DFT results

formula & space group & method & remark & excess enthalpy over a mechanical mixture of Ccce BaO4Br2 and Ccce BaO4I2 [meV atom⁻¹] \\
\hline
orthorhombic BaO4IBr & Aea2, #41 & PBEsol & doubtful: the cell and its end members may not have kept one structure & 1.792 \\
monoclinic Ba2O8I3Br & C2, #5 & SevenNet-l3i5 (machine-learned potential) & doubtful: the cell and its end members may not have kept one structure & -6.497 \\
monoclinic Ba2O8IBr3 & C2, #5 & SevenNet-l3i5 (machine-learned potential) & doubtful: the cell and its end members may not have kept one structure & -6.488 \\